Computed values

crystal	case	functional	remark	result
reaction between the adsorbates Ti(N(CH3)2)2Cl2 and AlH3 that leaves Ti(N(CH3)2)2Cl and AlH3Cl bound to the aluminum-terminated (110) face of Al3Ti	-	harmonic transition-state theory on rev-vdW-DF2	this method missed its lab check on barriers	log10 of the forward rate coefficient in s⁻¹ per surface site at 200 °C, for unit coverages of the reactants 6.1; log10 of the forward rate coefficient in s⁻¹ per surface site at 300 °C, for unit coverages of the reactants 7.3; log10 of the forward rate coefficient in s⁻¹ per surface site at 400 °C, for unit coverages of the reactants 8.2; log10 of the reverse rate constant in s⁻¹ at 300 °C, per site at unit coverages 5.4
conversion of adsorbed CCHCCH2O and adsorbed oxygen into adsorbed CCHCCHO and adsorbed OH on Ru(10-11)	-	harmonic transition-state theory on optB88-vdW//rev-vdW-DF2	the same calculation in rev-vdW-DF2 missed its lab check on barriers	log10 of the forward rate coefficient in s⁻¹ per surface site at 200 °C, for unit coverages of the reactants -2.4; log10 of the forward rate coefficient in s⁻¹ per surface site at 300 °C, for unit coverages of the reactants 0.4; log10 of the forward rate coefficient in s⁻¹ per surface site at 400 °C, for unit coverages of the reactants 2.3; log10 of the reverse rate constant in s⁻¹ at 300 °C, per site at unit coverages 1.0
CH2C(CH2)NH* → CH2C(CH2)N* + H* on the Si-terminated NiSi2(111) surface	-	harmonic transition-state theory on optB88-vdW//rev-vdW-DF2	the same calculation in rev-vdW-DF2 missed its lab check on barriers	log10(kf/s⁻¹) at 200 °C 0.3; log10(kf/s⁻¹) at 300 °C 2.5; log10(kf/s⁻¹) at 400 °C 4.1; log10 of the reverse rate constant in s⁻¹ at 300 °C, per site at unit coverages 4.2
dissociation of adsorbed HI into adsorbed H and I on Mo(110)	-	harmonic transition-state theory on optB88-vdW//rev-vdW-DF2	the same calculation in rev-vdW-DF2 missed its lab check on barriers; the saddle is mainly another motion than the bond's breaking	log10(kf/s⁻¹) at 200 °C 12.3; log10(kf/s⁻¹) at 300 °C 12.3; log10(kf/s⁻¹) at 400 °C 12.3; log10 of the reverse rate constant in s⁻¹ at 300 °C, per site at unit coverages -8.4; base-10 logarithm of the reactive sticking coefficient at 300 °C 0.0
the reaction CN* → C* + N* on Al/Sc-terminated Al3Sc(111)	-	harmonic transition-state theory on rev-vdW-DF2	this method missed its lab check on barriers; the surface itself rearranges	log10(kf/s⁻¹) at 200 °C 5.7; log10(kf/s⁻¹) at 300 °C 7.0; log10(kf/s⁻¹) at 400 °C 8.0
dissociation of adsorbed Al(CH3)2BrCl into adsorbed Al(CH3)BrCl and CH3 on the Al-terminated Al3Ta(110) surface	-	harmonic transition-state theory on r2SCAN+rVV10//rev-vdW-DF2	the same calculation in rev-vdW-DF2 missed its lab check on barriers; only an estimate, as no saddle converged	log10(kf/s⁻¹) at 200 °C 1.3; log10(kf/s⁻¹) at 300 °C 3.1; log10(kf/s⁻¹) at 400 °C 4.4; log10 of the reverse rate constant in s⁻¹ at 300 °C, per site at unit coverages -1.6
CCCCC* → CCCC* + C* on Si-terminated Mo3Si(110)	-	harmonic transition-state theory on optB88-vdW//rev-vdW-DF2	the same calculation in rev-vdW-DF2 missed its lab check on barriers; the barrier may be far too high, as the path may not begin at the reactant's lowest pose	log10(kf/s⁻¹) at 200 °C -1.8; log10(kf/s⁻¹) at 300 °C 0.8; log10(kf/s⁻¹) at 400 °C 2.6; log10 of the reverse rate constant in s⁻¹ at 300 °C, per site at unit coverages 9.1
bond scission in adsorbed HN(CH3)2 yielding N(CH3)2* + H* on the Si/Ti-terminated (131) plane of the C54 polymorph of TiSi2 (Miller indices for a < b < c)	-	harmonic transition-state theory on optB88-vdW//rev-vdW-DF2	the same calculation in rev-vdW-DF2 missed its lab check on barriers	log10(kf/s⁻¹) at 200 °C 5.1; log10(kf/s⁻¹) at 300 °C 6.5; log10(kf/s⁻¹) at 400 °C 7.5; log10 of the reverse rate constant in s⁻¹ at 300 °C, per site at unit coverages 6.3; base-10 logarithm of the reactive sticking coefficient at 300 °C 0.0
reaction AlH2(Cp)* → AlH2* + (Cp)* on Al/Ni-terminated NiAl(110)	-	harmonic transition-state theory on rev-vdW-DF2	this method missed its lab check on barriers; no saddle was found on the path	log10(kf/s⁻¹) at 200 °C 6.4; log10(kf/s⁻¹) at 300 °C 7.5; log10(kf/s⁻¹) at 400 °C 8.3; log10 of the reverse rate constant in s⁻¹ at 300 °C, per site at unit coverages 10.5; base-10 logarithm of the reactive sticking coefficient at 300 °C 0.0
reaction Ti(N(CH3)2)2(NH2)Cl* → Ti(N(CH3)2)2(NH2)* + Cl* on N/Ti-terminated TiN(100)	-	harmonic transition-state theory on optB88-vdW//rev-vdW-DF2	the same calculation in rev-vdW-DF2 missed its lab check on barriers	log10(kf/s⁻¹) at 200 °C 3.8; log10(kf/s⁻¹) at 300 °C 5.7; log10(kf/s⁻¹) at 400 °C 7.1
reaction of surface-bound Si2H6 with one chlorine adatom to yield SiH3SiH2 and HCl, both adsorbed, on the Si-terminated (210) face of TiSi (b axis shortest, a axis longest)	-	harmonic transition-state theory on rev-vdW-DF2	this method missed its lab check on barriers; an adsorbate has partly split; the barrier may be too low, as DFT didn't follow the whole path; the barrier may be far too high, as the path may not begin at the reactant's lowest pose	log10 of the forward rate coefficient in s⁻¹ per surface site at 200 °C, for unit coverages of the reactants -8.4; log10 of the forward rate coefficient in s⁻¹ per surface site at 300 °C, for unit coverages of the reactants -4.5; log10 of the forward rate coefficient in s⁻¹ per surface site at 400 °C, for unit coverages of the reactants -1.8
reaction acac* → CH3C(O)CHC(CH2)O* + H* on Si-terminated PtSi(011) (axes b < a < c)	acac: acetylacetonate	harmonic transition-state theory on optB88-vdW//rev-vdW-DF2	the same calculation in rev-vdW-DF2 missed its lab check on barriers	log10(kf/s⁻¹) at 200 °C 8.5; log10(kf/s⁻¹) at 300 °C 9.1; log10(kf/s⁻¹) at 400 °C 9.5; log10 of the reverse rate constant in s⁻¹ at 300 °C, per site at unit coverages 5.1
reaction Cu(hfac)* → Cu* + hfac* on Cu(111)	hfac: hexafluoroacetylacetonate	harmonic transition-state theory on r2SCAN+rVV10//rev-vdW-DF2	the same calculation in rev-vdW-DF2 missed its lab check on barriers	log10(kf/s⁻¹) at 200 °C 5.9; log10(kf/s⁻¹) at 300 °C 7.1; log10(kf/s⁻¹) at 400 °C 8.0; log10 of the reverse rate constant in s⁻¹ at 300 °C, per site at unit coverages 11.4
scission of surface-bound Al(CH2CHCH2)Cl2 into surface-bound AlCl2 and CH2CHCH2 on the Al/Rh termination of RhAl(110)	-	harmonic transition-state theory on rev-vdW-DF2	this method missed its lab check on barriers	log10(kf/s⁻¹) at 200 °C 9.8; log10(kf/s⁻¹) at 300 °C 10.3; log10(kf/s⁻¹) at 400 °C 10.7; log10 of the reverse rate constant in s⁻¹ at 300 °C, per site at unit coverages 6.7; base-10 logarithm of the reactive sticking coefficient at 300 °C 0.0
MoOCl4* → MoOCl3* + Cl* on the Si-terminated Mo5Si3(110) surface	-	harmonic transition-state theory on rev-vdW-DF2	this method missed its lab check on barriers; it probably has a faster way to split	log10(kf/s⁻¹) at 200 °C 11.9; log10(kf/s⁻¹) at 300 °C 12.1; log10(kf/s⁻¹) at 400 °C 12.2; base-10 logarithm of the reactive sticking coefficient at 300 °C 0.0
the reaction Ir(Cp)* + H* → Ir* + CpH* on Si-terminated IrSi(011) (axes b < a < c)	-	harmonic transition-state theory on optB88-vdW//rev-vdW-DF2	the same calculation in rev-vdW-DF2 missed its lab check on barriers; only an estimate, as no saddle converged	log10 of the forward rate coefficient in s⁻¹ per surface site at 200 °C, for unit coverages of the reactants -12.3; log10 of the forward rate coefficient in s⁻¹ per surface site at 300 °C, for unit coverages of the reactants -8.2; log10 of the forward rate coefficient in s⁻¹ per surface site at 400 °C, for unit coverages of the reactants -5.3; log10 of the reverse rate constant in s⁻¹ at 300 °C, per site at unit coverages 1.0
H-transfer step from adsorbed CH3 to the W(110) surface, CH3* → CH2* + H*	-	harmonic transition-state theory on RPBE//rev-vdW-DF2	-	log10(kf/s⁻¹) at 200 °C 8.0; log10(kf/s⁻¹) at 300 °C 9.0; log10(kf/s⁻¹) at 400 °C 9.7; log10 of the reverse rate constant in s⁻¹ at 300 °C, per site at unit coverages 4.5
O–P bond cleavage in adsorbed PO, leaving O* and P*, on RuAl(100) with Al termination	-	harmonic transition-state theory on optB88-vdW//rev-vdW-DF2	the same calculation in rev-vdW-DF2 missed its lab check on barriers	log10(kf/s⁻¹) at 200 °C 9.3; log10(kf/s⁻¹) at 300 °C 10.0; log10(kf/s⁻¹) at 400 °C 10.4; log10 of the reverse rate constant in s⁻¹ at 300 °C, per site at unit coverages 1.7
H-transfer step from adsorbed CH3N(CH)CH2 to the Ni(111) surface, CH3N(CH)CH2* → CH3N(CH)CH* + H*	-	harmonic transition-state theory on r2SCAN+rVV10//rev-vdW-DF2	the same calculation in rev-vdW-DF2 missed its lab check on barriers	log10(kf/s⁻¹) at 200 °C 9.7; log10(kf/s⁻¹) at 300 °C 10.5; log10(kf/s⁻¹) at 400 °C 11.0; log10 of the reverse rate constant in s⁻¹ at 300 °C, per site at unit coverages 8.1
elementary step MoF3* + * → MoF2* + F* on tetragonal MoSi2(112) with Si termination	-	harmonic transition-state theory on r2SCAN+rVV10//rev-vdW-DF2	the same calculation in rev-vdW-DF2 missed its lab check on barriers; further bonds break past the saddle	log10(kf/s⁻¹) at 200 °C 12.0; log10(kf/s⁻¹) at 300 °C 12.1; log10(kf/s⁻¹) at 400 °C 12.3
bond-breaking step that turns adsorbed SiH2CH3 into adsorbed SiHCH3 plus hydrogen adatom on Co/Si-terminated CoSi(100)	-	harmonic transition-state theory on RPBE//rev-vdW-DF2	-	log10(kf/s⁻¹) at 200 °C 12.6; log10(kf/s⁻¹) at 300 °C 12.7; log10(kf/s⁻¹) at 400 °C 12.8; log10 of the reverse rate constant in s⁻¹ at 300 °C, per site at unit coverages 12.1
dissociation step *CF3C(O)CC(CF3)O → *CC(CF3)O + *CF3CO on the (111) facet of Ir	-	harmonic transition-state theory on RPBE//rev-vdW-DF2	-	log10(kf/s⁻¹) at 200 °C 5.1; log10(kf/s⁻¹) at 300 °C 6.4; log10(kf/s⁻¹) at 400 °C 7.3; log10 of the reverse rate constant in s⁻¹ at 300 °C, per site at unit coverages 3.5
the reaction NiCp2* → Ni(cyclo[CCHCHCHCH])(Cp)* + H* on Ni/Si-terminated NiSi(111) precovered with 1.3 (Cp) per nm²	1.54 nm² cell	harmonic transition-state theory on rev-vdW-DF2	this method missed its lab check on clean surfaces' barriers; may be too fast, as any rise to the separated fragments isn't counted	log10(kf/s⁻¹) at 200 °C 6.4; log10(kf/s⁻¹) at 300 °C 7.7; log10(kf/s⁻¹) at 400 °C 8.7
the reaction CH2C* → CH2* + C* on Si-terminated CoSi2(111)	-	harmonic transition-state theory on RPBE//rev-vdW-DF2	the surface itself rearranges	log10(kf/s⁻¹) at 200 °C -5.4; log10(kf/s⁻¹) at 300 °C -2.4; log10(kf/s⁻¹) at 400 °C -0.2; log10 of the reverse rate constant in s⁻¹ at 300 °C, per site at unit coverages 7.2
the reaction RhCp(CO)2* → Rh(cyclo[CCHCHCHCH])(CO)2* + H* on Rh(111) precovered with 1.3 (Cp) per nm²	1.57 nm² cell	harmonic transition-state theory on rev-vdW-DF2	this method missed its lab check on clean surfaces' barriers; it may split as it lands; the barrier may be too high, as the path starts above the reactants' lowest state; may be too fast, as any rise to the separated fragments isn't counted	log10(kf/s⁻¹) at 200 °C 7.9; log10(kf/s⁻¹) at 300 °C 8.7; log10(kf/s⁻¹) at 400 °C 9.3
the reaction AlHI2* → AlHI* + I* on Al-terminated γ-TiAl(110)	-	harmonic transition-state theory on optB88-vdW//rev-vdW-DF2	the same calculation in rev-vdW-DF2 missed its lab check on barriers	log10(kf/s⁻¹) at 200 °C 10.2; log10(kf/s⁻¹) at 300 °C 10.6; log10(kf/s⁻¹) at 400 °C 10.9; log10 of the reverse rate constant in s⁻¹ at 300 °C, per site at unit coverages 12.2; base-10 logarithm of the reactive sticking coefficient at 300 °C 0.0
reaction IrCp(CO)* → Ir(Cp)* + CO* on Al/Ir-terminated IrAl(110)	-	harmonic transition-state theory on optB88-vdW//rev-vdW-DF2	the same calculation in rev-vdW-DF2 missed its lab check on barriers	log10(kf/s⁻¹) at 200 °C 11.2; log10(kf/s⁻¹) at 300 °C 11.5; log10(kf/s⁻¹) at 400 °C 11.6; log10 of the reverse rate constant in s⁻¹ at 300 °C, per site at unit coverages 7.8
Mo(NH3)Cl* dissociation to Mo(NH2)Cl* and H* on the Mo/N termination of β-Mo2N(001)	-	harmonic transition-state theory on RPBE//rev-vdW-DF2	-	log10(kf/s⁻¹) at 200 °C 3.9; log10(kf/s⁻¹) at 300 °C 5.3; log10(kf/s⁻¹) at 400 °C 6.2
bond-breaking step that turns adsorbed HfHNCl into adsorbed HfHN plus chlorine adatom on Hf/N-terminated HfN(100)	-	harmonic transition-state theory on rev-vdW-DF2	this method missed its lab check on barriers; the program warned about an electronic state	log10(kf/s⁻¹) at 200 °C 3.6; log10(kf/s⁻¹) at 300 °C 5.2; log10(kf/s⁻¹) at 400 °C 6.3; log10 of the reverse rate constant in s⁻¹ at 300 °C, per site at unit coverages 10.0
AlH2(N(CH3)2)(a) → AlH(N(CH3)2)(a) + H(a) on CoAl (110) with Al/Co termination	-	harmonic transition-state theory on optB88-vdW//rev-vdW-DF2	the same calculation in rev-vdW-DF2 missed its lab check on barriers	log10(kf/s⁻¹) at 200 °C 13.0; log10(kf/s⁻¹) at 300 °C 13.1; log10(kf/s⁻¹) at 400 °C 13.1; log10 of the reverse rate constant in s⁻¹ at 300 °C, per site at unit coverages 11.8; base-10 logarithm of the reactive sticking coefficient at 300 °C 0.0
CH2NH2* → CH2* + NH2* on the N-terminated ε-TaN(10-11) surface	-	harmonic transition-state theory on RPBE//rev-vdW-DF2	-	log10(kf/s⁻¹) at 200 °C 4.3; log10(kf/s⁻¹) at 300 °C 5.9; log10(kf/s⁻¹) at 400 °C 7.1; log10 of the reverse rate constant in s⁻¹ at 300 °C, per site at unit coverages -6.9